Calculated properties

Calculations on Hf2SnGeO8 in Cmmm (+1.5% biaxial strain in the (010) plane, other dimensions held) with r²SCAN yield a hole effective mass (harmonic mean over directions) of 1.763 m_e.